Calculated properties

Compound & Space group & Method & Calculated E$_{g}$ (direct) [eV] \\
\hline
MgHgS2 & Cm & mTASK & 2.458 \\